First-principles data

| Compound | Case | Method | Co-C distance (bond that the reaction breaks) [Å] | Co-C Mayer bond order (bond that the reaction breaks) | Si-O distance (bond that the reaction breaks) [Å] | Si-O Mayer bond order (bond that the reaction breaks) | Co-O distance (bond that the reaction forms) [Å] | Co-O Mayer bond order (bond that the reaction forms) |
|---|---|---|---|---|---|---|---|---|
| transition state of the gas-phase reaction CoCp(CO)2 + Si(OCH3)(OSiH3)3 → Co(CH3O)(CO)2 + Si(OSiH3)3(cyclo[CHCHCHCHCH]) | triplet path, step 2 of 2; second reactant: a molecular model of a methoxy group; surface modeled: silica | ωB97X-D3(BJ) | 2.25 | 0.60 | 2.71 | 0.08 | 1.88 | 0.57 |